Calculated properties

compound; space group; functional; result
La2Pd3NiAl2; P3m1; PET-OMat-S (machine-learned potential); volume 20 Å³/atom
TaGa2Al3; P-4m2; optB88-vdW; density of states within about 0.4 eV of the Fermi level 0.416 states/eV per atom
AuGaSe2; R-3m; HSE06; theoretical band gap 0.8 eV
Mg2Sb2O7; C2/m; r²SCAN; mean distance from Mg to its 6 nearest neighbours 2.150 Å